{"formula": "monoclinic Hf2TiS5Se", "sg": "Cm", "case": "atomically thin sheet, 1L nanosheet", "xc": "r2SCAN+D3(BJ)", "formation energy [eV/atom]": -1.65}